DFT results

At the r2SCAN+U, with HSE06's ε∞ level, monoclinic Li₄Al₃Cr₃Sb₂O₁₆ (Cm) shows a highest zone-centre vibrational frequency including the LO shift of 831 cm^-1.

According to r2SCAN, with PBEsol+U's ε∞, orthorhombic CdInCrS₄ (Imma) has a highest zone-centre vibrational frequency including the LO shift of 372 cm^-1 and a highest principal index of refraction of 2.91.

According to r2SCAN+U, with HSE06's ε∞, NbV3O8 (Cm) has a highest zone-centre vibrational frequency including the LO shift of 957 cm^-1 and a highest principal index of refraction of 2.34.

According to r2SCAN+U, with HSE06's ε∞, Cu2Ti3O8 (C2/m) has a highest zone-centre vibrational frequency including the LO shift of 761 cm^-1.